{"compound": "O2 adsorbate on bixbyite Y2O3(111) bearing 9.3 F per nm² from fluorination", "system": "coverage 0.52 per nm², intact", "method": "r²SCAN+rVV10", "remark": "not checked against measurements; one of several forms of this termination", "adsorption energy (negative if bound) [eV]": -0.20}
{"compound": "adsorbed CH3OH on Ru(0001) with preadsorbed PF3 at 2.9 per nm²", "system": "1.02 nm² cell", "method": "RPBE//rev-vdW-DF2", "remark": "the same calculation in rev-vdW-DF2 missed its lab check on clean surfaces", "adsorption energy (negative if bound) [eV]": -0.20, "change in adsorption energy from the clean surface (positive if weaker) [eV]": -0.08}
{"compound": "Ni(tmeda)Cl2 adsorbed on Al/Ni-terminated NiAl(110) precovered with 7.3 CH3 per nm²", "system": "1.64 nm² cell, tmeda: tetramethylethylenediamine", "method": "optB88-vdW//rev-vdW-DF2", "remark": "the same calculation in rev-vdW-DF2 missed its lab check on clean surfaces", "adsorption energy (negative if bound) [eV]": -1.29, "change in adsorption energy from the clean surface (positive if weaker) [eV]": 0.47}
{"compound": "N2H4 adsorbed on Rh(211) precovered with 1.7 hfac per nm²", "system": "1.78 nm² cell, hfac: hexafluoroacetylacetonate", "method": "rev-vdW-DF2", "remark": "this method missed its lab check on clean surfaces; the layer rearranges into a higher form than its reference, and a lower one may exist; the layer has a lower arrangement that the search missed; the search may have missed a lower arrangement of the layer", "adsorption energy (negative if bound) [eV]": -2.39}
{"compound": "Zn(C2H5)2 adsorbed on Mo(110) precovered with 2.3 (Cp) per nm²", "system": "1.75 nm² cell", "method": "r²SCAN+rVV10//rev-vdW-DF2", "remark": "the same calculation in rev-vdW-DF2 missed its lab check on clean surfaces", "adsorption energy (negative if bound) [eV]": -1.80}
{"compound": "HI on Si-terminated tetragonal WSi2(112) in the presence of preadsorbed iodine (6.4 × 10¹⁴ atoms/cm²)", "system": "1.24 nm² cell", "method": "RPBE//rev-vdW-DF2", "remark": "the same calculation in rev-vdW-DF2 missed its lab check on clean surfaces; the surface itself rearranges", "adsorption energy (negative if bound) [eV]": 0.07}
{"compound": "SiBr4 adsorbed on the clean m-HfO2(-111) surface", "system": "coverage 0.76 per nm², intact", "method": "RPBE-D3//r²SCAN+rVV10", "remark": "not checked against measurements; at best metastable, as a reacted form is lower in r2SCAN+rVV10; a bond of the surface opens", "adsorption energy (negative if bound) [eV]": -0.80}
{"compound": "Al(iPr-amd)(CH3)2 adsorbed on Al/Cu-terminated θ-CuAl2(101)", "system": "iPr-amd: N,N'-diisopropylacetamidinate", "method": "optB88-vdW//rev-vdW-DF2", "remark": "the same calculation in rev-vdW-DF2 missed its lab check", "adsorption energy (negative if bound) [eV]": -1.15, "formation energy (against Al(s), CH4(g), NH3(g) and H2(g)) [eV]": 5.21}
{"compound": "AlH3(N(CH3)3) adsorbed on Ir(111) precovered with 1.9 hfac per nm²", "system": "1.61 nm² cell, hfac: hexafluoroacetylacetonate", "method": "optB88-vdW//rev-vdW-DF2", "remark": "the same calculation in rev-vdW-DF2 missed its lab check on clean surfaces; it may split as it lands", "adsorption energy (negative if bound) [eV]": -4.86}
{"compound": "SiMe3Cl adsorbed on Ge(100)-(2×1), with one SH and one H on each dimer, and every SH on the same side of the row", "system": "coverage 0.78 per nm², intact", "method": "RPBE-D3//r²SCAN+rVV10", "remark": "not checked against measurements", "adsorption energy (negative if bound) [eV]": -0.39}